First-principles data

r2SCAN run on YInGa2 [P4/mmm, tetragonal] finished: interband ε2 (0.5 eV) = 59, interband ε2 (0.75 eV) = 19, interband ε2 (1 eV) = 30, interband ε2 (1.25 eV) = 44, interband ε2 (1.5 eV) = 38, interband ε2 (2 eV) = 27
r2SCAN run on OsBe4Si [F-43m, cubic] finished: interband ε2 (0.5 eV) = 4.6, interband ε2 (0.75 eV) = 5.4, interband ε2 (1 eV) = 3.1, interband ε2 (1.25 eV) = 2.9, interband ε2 (1.5 eV) = 4.8, interband ε2 (2 eV) = 14